Relaxed structures from a DFT study of the ligand transfer F* + AlCl(CH3)2 → Cl* + AlF(CH3)2, which hands Cl to the added Zn atom (originally bonded to 5 F) on ZnF2(110) with one added ZnF2 unit

They can include metastable forms and reference structures, such as a clean host or a free molecule. Learned potentials proposed many of the starting structures, and made any amorphous part.

A slab (98 F and 49 Zn atoms), relaxed in r2SCAN+rVV10 with the first 40 atoms held:
147
Lattice="13.2354 0 0 6.6177 12.4841 0 0 0 27.5" pbc="T T F"
F 0.038 0 6
F 6.654 0 6
F 6.655 3.121 6
F 13.273 3.121 6
F 6.655 6.242 6
F 13.272 6.242 6
F 6.656 9.364 6
F 13.272 9.363 6
F 4.474 1.561 6.997
F 11.092 1.561 6.997
F 4.474 4.682 6.997
F 11.091 4.682 6.997
F 4.474 7.803 6.997
F 11.091 7.803 6.997
F 11.091 10.924 6.997
F 17.709 10.924 6.997
Zn 6.56 1.561 7.133
Zn 13.178 1.561 7.133
Zn 6.56 4.682 7.133
Zn 13.178 4.682 7.133
Zn 6.56 7.803 7.133
Zn 13.178 7.803 7.133
Zn 6.56 10.924 7.133
Zn 13.178 10.924 7.133
F 2.024 1.561 7.246
F 8.642 1.561 7.245
F 8.642 4.682 7.246
F 15.259 4.682 7.246
F 8.642 7.803 7.246
F 15.259 7.803 7.245
F 8.642 10.924 7.246
F 15.259 10.924 7.246
Zn 3.267 0 7.311
Zn 9.885 0 7.311
Zn 3.267 3.121 7.311
Zn 9.884 3.121 7.311
Zn 9.884 6.242 7.311
Zn 16.502 6.242 7.311
Zn 9.884 9.363 7.311
Zn 16.502 9.363 7.311
F 13.079 6.256 8.543
F 13.079 9.35 8.543
F 13.077 0.001 8.557
F 6.46 3.121 8.557
F 13.078 3.129 8.558
F 6.461 6.246 8.56
F 6.462 9.361 8.56
F 13.078 12.478 8.558
F 10.023 0.004 9.261
F 3.405 3.119 9.261
F 10.024 3.141 9.263
F 3.376 6.249 9.266
F 10.034 6.274 9.289
F 10.034 9.332 9.289
F 16.611 9.358 9.266
F 10.024 12.465 9.263
F 1.319 1.561 10.422
F 7.936 1.56 10.422
F 7.934 4.684 10.442
F 14.559 4.676 10.412
F 7.934 10.923 10.442
F 14.559 10.931 10.412
Zn 3.306 1.559 10.543
Zn 9.924 1.563 10.543
Zn 13.226 6.218 10.504
F 7.942 7.803 10.487
F 14.543 7.803 10.511
Zn 13.227 9.388 10.504
Zn 6.617 0.013 10.564
Zn 6.618 3.124 10.56
Zn 13.235 3.109 10.565
Zn 3.309 4.678 10.554
Zn 9.923 4.701 10.583
Zn 6.619 6.243 10.561
Zn 16.547 7.803 10.557
Zn 6.62 9.363 10.561
Zn 9.923 10.905 10.583
Zn 16.544 10.928 10.554
Zn 6.617 12.482 10.56
F 5.293 1.563 10.671
F 11.911 1.559 10.672
F 5.287 4.678 10.654
F 11.923 4.676 10.67
F 5.289 7.803 10.657
Zn 9.931 7.803 10.681
F 11.951 7.803 10.741
F 11.923 10.93 10.67
F 18.522 10.928 10.655
F 3.2 0.025 11.83
F 9.818 3.097 11.83
F 3.199 3.13 11.856
F 9.848 6.204 11.915
F 16.462 6.241 11.858
F 9.847 9.402 11.915
F 16.462 9.366 11.858
F 16.435 12.476 11.856
F 13.481 6.129 12.526
F 13.482 9.476 12.526
F 0.124 0.016 12.558
F 6.804 0.02 12.567
F 6.743 3.106 12.558
F 13.422 3.102 12.567
F 6.685 6.216 12.554
F 6.686 9.39 12.554
F 11.351 7.803 13.609
Zn 13.429 7.803 13.561
F 11.266 10.993 13.747
Zn 3.372 0.033 13.782
Zn 3.305 3.137 13.81
Zn 9.986 3.089 13.782
F 11.265 4.611 13.75
Zn 3.408 6.234 13.802
Zn 16.64 9.372 13.802
Zn 16.545 12.47 13.81
F 11.209 1.539 13.883
F 4.591 1.585 13.884
F 4.575 4.653 13.918
Zn 9.926 6.192 13.942
F 4.601 7.804 13.946
F 8.735 7.803 13.882
Zn 9.925 9.414 13.942
F 17.811 10.951 13.919
Zn 6.667 1.548 13.999
Zn 13.285 1.573 13.998
Zn 6.682 4.657 13.99
Zn 13.261 4.683 14.002
Zn 6.712 7.803 13.978
F 15.384 7.802 14.042
Zn 6.683 10.949 13.991
Zn 13.261 10.922 14.001
F 8.75 1.53 14.135
F 2.132 1.59 14.134
F 8.738 4.575 14.058
F 8.74 11.033 14.059
F 15.342 4.744 14.158
F 15.341 10.863 14.159
F 13.182 0.022 15.134
F 6.568 3.099 15.134
F 13.219 3.155 15.149
F 6.61 6.231 15.104
F 13.138 6.455 15.105
F 13.139 9.15 15.105
F 6.614 9.374 15.105
F 13.214 12.45 15.149
Zn 11.723 7.804 15.728
F 10.469 6.378 15.796
F 10.47 9.231 15.795

A slab (1 Al, 2 C, 1 Cl, 98 F, 6 H and 49 Zn atoms), relaxed in r2SCAN+rVV10 with the first 40 atoms held:
157
Lattice="13.2354 0 0 6.6177 12.4841 0 0 0 27.5" pbc="T T F"
F 0.038 0 6
F 6.654 0 6
F 6.655 3.121 6
F 13.273 3.121 6
F 6.655 6.242 6
F 13.272 6.242 6
F 6.656 9.364 6
F 13.272 9.363 6
F 4.474 1.561 6.997
F 11.092 1.561 6.997
F 4.474 4.682 6.997
F 11.091 4.682 6.997
F 4.474 7.803 6.997
F 11.091 7.803 6.997
F 11.091 10.924 6.997
F 17.709 10.924 6.997
Zn 6.56 1.561 7.133
Zn 13.178 1.561 7.133
Zn 6.56 4.682 7.133
Zn 13.178 4.682 7.133
Zn 6.56 7.803 7.133
Zn 13.178 7.803 7.133
Zn 6.56 10.924 7.133
Zn 13.178 10.924 7.133
F 2.024 1.561 7.246
F 8.642 1.561 7.245
F 8.642 4.682 7.246
F 15.259 4.682 7.246
F 8.642 7.803 7.246
F 15.259 7.803 7.245
F 8.642 10.924 7.246
F 15.259 10.924 7.246
Zn 3.267 0 7.311
Zn 9.885 0 7.311
Zn 3.267 3.121 7.311
Zn 9.884 3.121 7.311
Zn 9.884 6.242 7.311
Zn 16.502 6.242 7.311
Zn 9.884 9.363 7.311
Zn 16.502 9.363 7.311
F 13.079 6.254 8.546
F 13.081 9.352 8.541
F 13.082 0.003 8.558
F 6.468 3.121 8.557
F 13.09 3.127 8.562
F 6.463 6.243 8.559
F 6.468 9.363 8.558
F 13.077 12.479 8.555
F 3.391 0.003 9.274
F 10.013 0.004 9.263
F 3.383 3.1 9.27
F 10.008 3.145 9.269
F 3.368 6.247 9.266
F 10.03 6.249 9.281
F 10.027 9.351 9.272
F 16.599 9.357 9.267
F 7.934 1.562 10.434
F 14.552 4.682 10.435
F 14.556 10.932 10.421
F 1.314 1.555 10.465
Zn 9.919 1.564 10.544
Zn 3.304 4.675 10.543
F 7.933 4.688 10.465
Zn 13.221 6.218 10.516
F 7.93 7.793 10.481
F 14.541 7.797 10.509
Zn 13.223 9.384 10.5
F 7.925 10.932 10.471
Zn 6.609 0.015 10.556
Zn 13.219 0.001 10.561
Zn 3.303 1.553 10.603
Zn 6.616 3.127 10.56
Zn 13.235 3.109 10.572
F 5.281 4.674 10.636
Zn 9.921 4.691 10.608
Zn 6.604 6.24 10.563
F 5.279 7.804 10.638
Zn 9.925 7.776 10.615
Zn 16.539 7.802 10.56
Zn 6.615 9.362 10.555
Zn 9.919 10.948 10.584
Zn 16.539 10.927 10.553
F 18.515 10.924 10.637
F 5.294 1.569 10.667
F 11.903 1.566 10.653
F 11.921 4.672 10.667
F 11.946 7.799 10.727
F 11.922 10.931 10.66
F 9.842 9.375 11.809
F 3.246 0.028 11.904
F 9.833 3.087 11.852
F 3.201 3.152 11.865
F 9.888 6.208 11.916
F 16.467 6.242 11.861
F 16.469 9.368 11.863
F 16.452 12.476 11.864
F 13.474 9.454 12.515
F 0.034 0.025 12.564
F 6.792 0.021 12.557
F 6.735 3.119 12.561
F 13.383 3.108 12.581
F 13.43 6.144 12.555
F 6.625 6.214 12.558
F 6.62 9.375 12.551
Zn 13.35 7.809 13.613
F 11.297 7.848 13.685
F 11.244 10.913 13.727
Zn 3.308 3.143 13.818
Zn 9.974 3.098 13.806
F 11.256 4.62 13.811
Zn 3.375 6.245 13.807
F 8.69 7.772 13.795
Zn 9.891 9.369 13.763
Zn 16.6 9.373 13.808
Zn 16.538 12.475 13.816
Zn 3.377 0.014 13.937
F 4.592 1.601 13.881
Zn 13.247 10.926 13.948
F 8.702 10.977 13.894
F 11.197 1.54 13.958
Zn 6.653 1.561 13.988
Zn 13.281 1.574 14.011
F 4.559 4.669 13.953
Zn 6.675 4.668 13.999
Zn 13.254 4.686 14.023
Zn 9.951 6.22 13.971
F 4.568 7.815 13.996
Zn 6.68 7.802 13.982
F 15.339 7.81 14.04
Zn 6.659 10.943 13.96
F 17.792 10.947 13.977
F 8.732 1.533 14.123
F 2.118 1.612 14.108
F 8.74 4.602 14.063
F 15.318 10.874 14.143
F 15.321 4.753 14.161
F 0.041 0.004 15.143
F 6.58 3.106 15.139
F 6.611 6.239 15.119
F 13.038 9.192 15.084
F 6.662 9.381 15.113
F 13.188 12.443 15.123
F 13.219 3.154 15.169
F 13.115 6.468 15.154
F 10.033 9.2 15.745
F 10.455 6.489 15.826
H 11.089 12.037 15.885
Zn 11.818 7.801 16.035
H 9.248 12.18 16.007
C 10.202 11.993 16.532
H 3.687 0.324 17.25
Al 9.942 10.167 17.233
H 7.521 9.869 17.841
Cl 11.836 9.019 17.962
C 8.461 9.682 18.37
H 8.478 8.623 18.639
H 8.434 10.258 19.298

A slab (1 Al, 2 C, 1 Cl, 98 F, 6 H and 49 Zn atoms), relaxed in r2SCAN+rVV10 with the first 40 atoms held:
157
Lattice="13.2354 0 0 6.6177 12.4841 0 0 0 27.5" pbc="T T F"
F 0.038 0 6
F 6.654 0 6
F 6.655 3.121 6
F 13.273 3.121 6
F 6.655 6.242 6
F 13.272 6.242 6
F 6.656 9.364 6
F 13.272 9.363 6
F 4.474 1.561 6.997
F 11.092 1.561 6.997
F 4.474 4.682 6.997
F 11.091 4.682 6.997
F 4.474 7.803 6.997
F 11.091 7.803 6.997
F 11.091 10.924 6.997
F 17.709 10.924 6.997
Zn 6.56 1.561 7.133
Zn 13.178 1.561 7.133
Zn 6.56 4.682 7.133
Zn 13.178 4.682 7.133
Zn 6.56 7.803 7.133
Zn 13.178 7.803 7.133
Zn 6.56 10.924 7.133
Zn 13.178 10.924 7.133
F 2.024 1.561 7.246
F 8.642 1.561 7.245
F 8.642 4.682 7.246
F 15.259 4.682 7.246
F 8.642 7.803 7.246
F 15.259 7.803 7.245
F 8.642 10.924 7.246
F 15.259 10.924 7.246
Zn 3.267 0 7.311
Zn 9.885 0 7.311
Zn 3.267 3.121 7.311
Zn 9.884 3.121 7.311
Zn 9.884 6.242 7.311
Zn 16.502 6.242 7.311
Zn 9.884 9.363 7.311
Zn 16.502 9.363 7.311
F 13.081 6.254 8.541
F 13.079 9.352 8.547
F 13.086 0.001 8.557
F 6.464 3.119 8.558
F 13.078 3.127 8.555
F 6.469 6.243 8.559
F 6.463 9.363 8.559
F 13.089 12.479 8.562
F 10 0.021 9.27
F 3.393 3.118 9.263
F 10.007 3.119 9.274
F 3.363 6.249 9.267
F 10.026 6.256 9.272
F 10.029 9.357 9.281
F 16.602 9.359 9.266
F 10.007 12.461 9.269
F 1.316 1.56 10.436
F 14.555 4.674 10.423
F 14.551 10.925 10.438
Zn 3.301 1.558 10.544
F 7.931 1.567 10.469
F 7.925 4.673 10.474
Zn 13.223 6.222 10.5
F 7.929 7.814 10.484
F 14.54 7.809 10.512
Zn 13.22 9.388 10.516
F 7.932 10.918 10.468
Zn 16.538 10.93 10.543
Zn 6.616 0.013 10.572
Zn 9.92 1.568 10.603
Zn 6.601 3.121 10.562
Zn 13.226 3.107 10.556
Zn 3.303 4.678 10.553
F 5.279 4.682 10.636
Zn 9.919 4.657 10.584
Zn 6.614 6.244 10.555
F 5.278 7.803 10.637
Zn 9.925 7.83 10.614
Zn 16.538 7.804 10.56
Zn 6.603 9.366 10.564
Zn 9.921 10.915 10.608
F 18.516 10.932 10.637
Zn 6.615 12.479 10.561
F 5.284 1.556 10.654
F 11.911 1.553 10.668
F 11.921 4.675 10.661
F 11.946 7.806 10.727
F 11.921 10.934 10.668
F 9.842 6.23 11.808
F 3.215 0.035 11.852
F 3.215 3.13 11.864
F 9.864 3.093 11.905
F 16.469 6.238 11.863
F 9.887 9.397 11.915
F 16.467 9.364 11.862
F 16.437 12.453 11.866
F 13.471 6.151 12.515
F 0.113 0.004 12.561
F 6.763 0.014 12.581
F 6.651 3.097 12.564
F 13.407 3.1 12.558
F 6.618 6.231 12.551
F 6.622 9.393 12.56
F 13.427 9.462 12.554
Zn 13.349 7.796 13.612
F 11.243 4.693 13.728
F 11.295 7.758 13.686
Zn 3.354 0.024 13.806
Zn 3.301 3.131 13.816
Zn 3.364 6.233 13.809
Zn 9.888 6.236 13.762
F 8.688 7.834 13.789
Zn 16.609 9.36 13.808
F 11.254 10.986 13.811
Zn 16.542 12.462 13.818
F 11.208 1.52 13.885
Zn 9.993 3.108 13.938
F 8.701 4.627 13.894
Zn 13.246 4.68 13.948
Zn 6.661 1.547 14.011
F 4.578 1.582 13.958
Zn 13.268 1.56 13.988
F 4.555 4.658 13.977
Zn 6.657 4.662 13.962
F 4.567 7.791 13.998
Zn 6.678 7.803 13.982
F 15.338 7.795 14.039
Zn 9.949 9.385 13.97
Zn 6.673 10.936 13.999
Zn 13.252 10.919 14.022
F 17.793 10.935 13.957
F 8.734 1.51 14.108
F 2.113 1.588 14.122
F 15.316 4.732 14.144
F 8.737 11.003 14.06
F 15.32 10.853 14.159
F 13.196 0.014 15.14
F 6.657 3.117 15.144
F 13.185 3.162 15.124
F 6.664 6.223 15.113
F 13.036 6.414 15.085
F 6.611 9.364 15.121
F 13.114 9.139 15.153
F 13.218 12.451 15.169
F 10.026 6.408 15.744
F 10.454 9.119 15.825
H 11.082 3.579 15.89
H 9.242 3.427 16.012
Zn 11.815 7.807 16.033
C 10.196 3.618 16.537
Al 9.934 5.447 17.234
H 10.303 2.804 17.256
H 7.514 5.644 17.902
Cl 11.829 6.594 17.961
C 8.456 5.944 18.37
H 8.414 7.025 18.523
H 8.497 5.474 19.355

A slab (1 Al, 2 C, 1 Cl, 98 F, 6 H and 49 Zn atoms), relaxed in r2SCAN+rVV10 with the first 40 atoms held:
157
Lattice="13.2354 0 0 6.6177 12.4841 0 0 0 27.5" pbc="T T F"
F 0.038 0 6
F 6.654 0 6
F 6.655 3.121 6
F 13.273 3.121 6
F 6.655 6.242 6
F 13.272 6.242 6
F 6.656 9.364 6
F 13.272 9.363 6
F 4.474 1.561 6.997
F 11.092 1.561 6.997
F 4.474 4.682 6.997
F 11.091 4.682 6.997
F 4.474 7.803 6.997
F 11.091 7.803 6.997
F 11.091 10.924 6.997
F 17.709 10.924 6.997
Zn 6.56 1.561 7.133
Zn 13.178 1.561 7.133
Zn 6.56 4.682 7.133
Zn 13.178 4.682 7.133
Zn 6.56 7.803 7.133
Zn 13.178 7.803 7.133
Zn 6.56 10.924 7.133
Zn 13.178 10.924 7.133
F 2.024 1.561 7.246
F 8.642 1.561 7.245
F 8.642 4.682 7.246
F 15.259 4.682 7.246
F 8.642 7.803 7.246
F 15.259 7.803 7.245
F 8.642 10.924 7.246
F 15.259 10.924 7.246
Zn 3.267 0 7.311
Zn 9.885 0 7.311
Zn 3.267 3.121 7.311
Zn 9.884 3.121 7.311
Zn 9.884 6.242 7.311
Zn 16.502 6.242 7.311
Zn 9.884 9.363 7.311
Zn 16.502 9.363 7.311
F 6.457 3.122 8.55
F 13.082 6.259 8.543
F 13.08 9.356 8.547
F 13.076 12.471 8.542
F 13.077 3.125 8.553
F 6.464 6.248 8.559
F 6.462 9.362 8.562
F 19.698 12.482 8.558
F 3.399 3.112 9.258
F 10.029 3.146 9.256
F 3.365 6.267 9.267
F 10.028 6.28 9.288
F 10.033 9.337 9.294
F 16.593 9.36 9.28
F 10.022 12.452 9.269
F 16.623 12.463 9.263
F 1.319 1.552 10.424
F 7.934 1.573 10.389
F 7.931 4.69 10.444
F 14.556 4.668 10.402
Zn 6.614 0.024 10.516
Zn 3.303 1.551 10.546
Zn 9.925 1.56 10.517
Zn 3.307 4.678 10.533
Zn 13.229 6.215 10.504
F 7.938 7.811 10.492
F 14.537 7.815 10.532
Zn 13.215 9.379 10.513
F 7.936 10.916 10.457
F 14.548 10.918 10.467
F 5.287 1.572 10.641
Zn 6.615 3.132 10.551
Zn 13.233 3.104 10.557
F 5.286 4.683 10.64
Zn 9.922 4.705 10.578
Zn 6.614 6.25 10.559
Zn 16.54 7.819 10.593
Zn 6.612 9.364 10.568
Zn 9.922 10.896 10.607
Zn 16.541 10.91 10.591
Zn 6.618 12.476 10.563
F 11.913 1.552 10.662
F 11.92 4.67 10.659
F 5.284 7.807 10.655
Zn 9.926 7.816 10.686
F 11.946 7.799 10.739
F 11.927 10.935 10.684
F 18.522 10.928 10.659
F 3.21 0.02 11.848
F 9.823 0.011 11.839
F 3.202 3.127 11.849
F 9.814 3.09 11.81
F 16.46 6.222 11.839
F 9.842 6.215 11.905
F 9.88 9.398 11.948
F 16.485 9.367 11.921
F 6.786 0.099 12.503
F 13.457 6.11 12.513
F 0.137 0.001 12.566
F 6.719 3.122 12.551
F 13.424 3.082 12.556
F 6.672 6.235 12.554
F 6.68 9.388 12.564
F 13.385 9.447 12.574
Zn 13.325 7.768 13.611
F 11.254 4.609 13.717
F 11.341 7.774 13.665
Zn 3.349 0.011 13.803
Zn 9.958 0.009 13.786
Zn 3.311 3.127 13.801
Zn 9.977 3.102 13.763
Zn 3.362 6.224 13.78
F 11.277 10.988 13.806
Zn 13.273 11.042 13.823
F 4.583 1.571 13.89
F 11.219 1.555 13.875
F 4.562 4.656 13.91
Zn 9.917 6.203 13.921
F 8.729 7.817 13.915
F 15.299 7.775 13.932
Zn 16.608 9.362 13.922
F 17.803 10.958 13.946
Zn 6.664 1.614 13.989
Zn 13.288 1.562 14.002
F 8.715 4.582 13.996
Zn 6.667 4.692 13.987
Zn 13.25 4.656 13.967
F 4.559 7.773 13.957
Zn 6.692 7.813 13.984
Zn 10.005 9.362 14.018
Zn 6.69 10.934 13.999
F 15.317 10.93 14.037
F 8.754 1.548 14.118
F 2.13 1.581 14.138
F 8.768 10.974 14.112
F 15.327 4.723 14.151
F 6.619 0.006 15.081
F 13.202 0.012 15.14
F 6.556 3.142 15.143
F 13.205 3.148 15.142
F 6.608 6.25 15.117
F 13.074 6.416 15.079
F 6.567 9.372 15.122
F 13.384 9.376 15.229
F 10.323 6.184 15.816
F 10.636 9.059 15.832
H 16.231 8.226 16.097
H 16.596 9.994 16.086
Zn 11.639 7.463 16.193
C 16.053 9.182 16.601
Al 14.145 9.607 16.843
H 16.594 9.098 17.549
H 13.978 12.084 17.501
H 12.416 11.29 17.62
Cl 13.102 7.81 17.846
C 13.487 11.154 17.792
H 13.627 11.023 18.869

A slab (1 Cl, 97 F and 49 Zn atoms), relaxed in r2SCAN+rVV10 with the first 40 atoms held:
147
Lattice="13.2354 0 0 6.6177 12.4841 0 0 0 27.5" pbc="T T F"
F 0.038 0 6
F 6.654 0 6
F 6.655 3.121 6
F 13.273 3.121 6
F 6.655 6.242 6
F 13.272 6.242 6
F 6.656 9.364 6
F 13.272 9.363 6
F 4.474 1.561 6.997
F 11.092 1.561 6.997
F 4.474 4.682 6.997
F 11.091 4.682 6.997
F 4.474 7.803 6.997
F 11.091 7.803 6.997
F 11.091 10.924 6.997
F 17.709 10.924 6.997
Zn 6.56 1.561 7.133
Zn 13.178 1.561 7.133
Zn 6.56 4.682 7.133
Zn 13.178 4.682 7.133
Zn 6.56 7.803 7.133
Zn 13.178 7.803 7.133
Zn 6.56 10.924 7.133
Zn 13.178 10.924 7.133
F 2.024 1.561 7.246
F 8.642 1.561 7.245
F 8.642 4.682 7.246
F 15.259 4.682 7.246
F 8.642 7.803 7.246
F 15.259 7.803 7.245
F 8.642 10.924 7.246
F 15.259 10.924 7.246
Zn 3.267 0 7.311
Zn 9.885 0 7.311
Zn 3.267 3.121 7.311
Zn 9.884 3.121 7.311
Zn 9.884 6.242 7.311
Zn 16.502 6.242 7.311
Zn 9.884 9.363 7.311
Zn 16.502 9.363 7.311
F 13.082 6.249 8.544
F 13.086 9.356 8.546
F 13.071 0.006 8.555
F 6.462 3.118 8.561
F 13.078 3.125 8.556
F 6.458 6.241 8.56
F 6.459 9.36 8.557
F 13.076 12.48 8.565
F 3.416 0.011 9.259
F 10.022 0.006 9.265
F 3.404 3.116 9.267
F 10.016 3.142 9.272
F 3.38 6.249 9.267
F 10.034 6.249 9.287
F 10.043 9.323 9.264
F 16.617 9.361 9.268
F 1.324 1.555 10.434
F 7.935 1.558 10.443
F 7.937 4.684 10.449
F 14.56 4.671 10.421
F 7.929 10.933 10.403
F 14.56 10.933 10.422
Zn 13.232 6.223 10.509
F 7.944 7.794 10.459
F 14.548 7.807 10.497
Zn 13.237 9.386 10.518
Zn 9.921 10.923 10.507
Zn 6.615 0.007 10.577
Zn 3.309 1.563 10.571
Zn 9.922 1.568 10.553
Zn 6.62 3.125 10.565
Zn 13.233 3.108 10.553
Zn 3.312 4.679 10.556
Zn 9.922 4.7 10.614
Zn 6.619 6.242 10.564
Zn 9.936 7.77 10.645
Zn 16.548 7.806 10.564
Zn 6.627 9.36 10.555
Zn 16.547 10.93 10.56
Zn 19.847 12.481 10.558
F 5.295 1.563 10.69
F 11.91 1.556 10.673
F 5.291 4.679 10.665
F 11.922 4.675 10.676
F 5.293 7.805 10.664
F 11.947 7.807 10.7
F 11.917 10.922 10.672
F 18.527 10.923 10.665
F 9.778 9.414 11.804
F 9.838 12.474 11.842
F 3.211 3.128 11.866
F 9.832 3.103 11.86
F 9.841 6.213 11.942
F 16.46 6.239 11.857
F 16.461 9.369 11.86
F 16.436 12.481 11.863
F 13.45 6.15 12.52
F 13.471 9.477 12.547
F 6.767 3.117 12.563
F 13.405 3.085 12.553
F 6.715 6.236 12.561
F 6.727 9.377 12.55
F 6.766 12.479 12.559
F 13.386 12.477 12.584
F 11.296 7.888 13.46
Zn 13.317 7.803 13.634
Zn 3.358 3.12 13.821
Zn 9.977 3.126 13.814
F 11.277 4.647 13.842
Zn 3.372 6.235 13.808
Zn 9.983 9.366 13.751
Zn 16.611 9.361 13.813
Zn 9.956 12.482 13.795
Zn 16.55 12.478 13.819
F 4.594 1.539 13.89
F 11.206 1.556 13.902
F 4.591 4.666 13.914
F 4.578 7.795 13.939
F 11.228 10.917 13.895
F 17.803 10.947 13.893
Zn 6.672 1.532 13.999
Zn 13.285 1.55 14.001
Zn 13.299 4.638 13.953
Zn 6.713 4.668 13.998
Zn 10.046 6.282 14.012
Zn 6.701 7.797 13.986
F 15.338 7.807 14.03
F 8.759 7.866 13.998
Zn 6.675 10.921 13.983
F 8.752 1.545 14.128
F 2.142 1.573 14.113
F 8.793 4.666 14.126
F 15.362 4.704 14.128
F 8.766 10.931 14.098
Zn 13.272 10.88 14.055
F 15.341 10.868 14.183
F 6.583 3.096 15.118
F 13.241 3.129 15.134
F 6.62 6.235 15.114
F 13.212 6.35 15.07
F 12.975 9.123 15.116
F 6.56 9.363 15.107
F 19.835 12.476 15.125
F 13.21 12.438 15.154
F 10.623 6.878 15.779
Zn 12.289 7.499 16.444
Cl 13.065 7.966 18.328

A slab (1 Al, 2 C, 1 Cl, 98 F, 6 H and 49 Zn atoms), relaxed in r2SCAN+rVV10 with the first 40 atoms held:
157
Lattice="13.2354 0 0 6.6177 12.4841 0 0 0 27.5" pbc="T T F"
F 0.038 0 6
F 6.654 0 6
F 6.655 3.121 6
F 13.273 3.121 6
F 6.655 6.242 6
F 13.272 6.242 6
F 6.656 9.364 6
F 13.272 9.363 6
F 4.474 1.561 6.997
F 11.092 1.561 6.997
F 4.474 4.682 6.997
F 11.091 4.682 6.997
F 4.474 7.803 6.997
F 11.091 7.803 6.997
F 11.091 10.924 6.997
F 17.709 10.924 6.997
Zn 6.56 1.561 7.133
Zn 13.178 1.561 7.133
Zn 6.56 4.682 7.133
Zn 13.178 4.682 7.133
Zn 6.56 7.803 7.133
Zn 13.178 7.803 7.133
Zn 6.56 10.924 7.133
Zn 13.178 10.924 7.133
F 2.024 1.561 7.246
F 8.642 1.561 7.245
F 8.642 4.682 7.246
F 15.259 4.682 7.246
F 8.642 7.803 7.246
F 15.259 7.803 7.245
F 8.642 10.924 7.246
F 15.259 10.924 7.246
Zn 3.267 0 7.311
Zn 9.885 0 7.311
Zn 3.267 3.121 7.311
Zn 9.884 3.121 7.311
Zn 9.884 6.242 7.311
Zn 16.502 6.242 7.311
Zn 9.884 9.363 7.311
Zn 16.502 9.363 7.311
F 13.083 6.251 8.547
F 13.087 9.355 8.548
F 6.468 3.121 8.555
F 13.086 3.125 8.556
F 6.463 6.254 8.558
F 6.468 9.362 8.565
F 13.078 12.479 8.56
F 19.696 12.477 8.555
F 3.389 3.128 9.264
F 10.011 3.13 9.264
F 3.384 6.252 9.271
F 10.009 6.27 9.283
F 10.001 9.333 9.279
F 16.622 9.359 9.27
F 10.001 12.473 9.261
F 16.644 12.48 9.267
F 7.935 1.546 10.442
F 1.316 1.564 10.427
F 7.928 4.68 10.44
F 14.56 4.688 10.436
F 14.561 10.932 10.426
Zn 13.222 0.01 10.542
Zn 3.305 1.573 10.548
Zn 6.608 6.232 10.546
Zn 13.222 6.229 10.52
F 7.918 7.813 10.539
F 14.55 7.803 10.495
Zn 13.231 9.384 10.524
F 7.91 10.914 10.497
Zn 6.605 0.004 10.572
Zn 9.919 1.553 10.557
F 11.904 1.568 10.65
Zn 6.619 3.118 10.56
Zn 13.235 3.118 10.561
Zn 3.306 4.687 10.57
F 5.282 4.67 10.633
Zn 9.921 4.687 10.578
Zn 16.541 7.804 10.564
Zn 6.606 9.362 10.57
Zn 9.916 10.919 10.56
Zn 16.54 10.924 10.561
F 5.291 1.566 10.655
F 11.922 4.675 10.655
F 5.291 7.815 10.675
Zn 9.927 7.79 10.666
F 11.941 7.808 10.703
F 11.916 10.922 10.657
F 18.526 10.914 10.678
F 3.229 0.033 11.822
F 9.816 3.091 11.836
F 3.206 3.135 11.867
F 9.856 6.187 11.89
F 16.494 6.256 11.881
F 9.837 9.408 11.858
F 16.474 9.364 11.872
F 16.471 12.461 11.879
F 0.072 0.052 12.535
F 6.622 6.183 12.537
F 13.441 6.169 12.538
F 13.479 9.46 12.54
F 6.753 0 12.573
F 6.732 3.106 12.557
F 13.406 3.106 12.562
F 6.587 9.377 12.662
F 11.273 7.834 13.538
Zn 13.295 7.813 13.672
Zn 3.347 0.029 13.782
Zn 3.302 3.139 13.826
Zn 9.944 3.103 13.794
F 11.252 4.6 13.772
Zn 3.388 6.254 13.835
F 8.68 7.773 13.756
Zn 16.553 9.363 13.821
F 11.216 10.978 13.825
Zn 16.569 12.462 13.837
F 11.191 1.548 13.909
F 4.571 1.586 13.9
F 4.565 4.671 13.949
Zn 9.99 6.235 13.927
Zn 6.698 7.749 13.905
Zn 9.977 9.359 13.85
Zn 6.677 10.984 13.912
F 8.694 11.015 13.886
Zn 6.654 1.535 13.993
Zn 13.265 1.589 14.007
Zn 6.677 4.647 14.002
Zn 13.259 4.68 13.986
F 4.602 7.851 14.042
Zn 13.232 10.894 14.049
F 17.824 10.89 14.003
F 8.739 1.524 14.112
F 2.11 1.58 14.123
F 8.734 4.626 14.058
F 15.336 4.737 14.138
F 15.342 7.791 14.061
F 15.335 10.89 14.165
F 6.578 3.09 15.13
F 13.224 3.155 15.149
F 6.577 6.251 15.093
F 13.121 6.385 15.11
F 12.959 9.173 15.089
F 13.211 12.453 15.147
F 19.755 12.48 15.1
F 7.031 9.38 15.267
F 10.464 6.538 15.763
F 9.758 9.278 15.789
Zn 11.958 7.513 16.38
Al 8.22 9.424 16.697
H 8.524 11.991 16.68
H 8.025 6.893 17.079
C 8.198 11.235 17.401
C 7.933 7.791 17.695
H 7.212 11.555 17.748
H 6.945 7.76 18.163
Cl 12.567 8.153 18.277
H 8.875 11.299 18.26
H 8.668 7.705 18.502
